First-principles data

[OFR2] Li4HfS4 in No. 121: effective mass of electrons = 0.71 m_e
[r2SCAN] CdSnGeO5 in No. 15: effective mass of electrons = 0.27 m_e